{"compound": "bare Cu(111) surface", "system": "ordered monolayer of the thiol C4H10S (R-SH → RS* + ½ H2, R = butyl), grafting density 5.21 molecules/nm², 2 per simulation cell", "method": "optB88-vdW on rev-vdW-DF2 geometries", "remark": "not checked against measurements; noisy by about 0.05 eV", "work function of the bare surface [eV]": 5.08}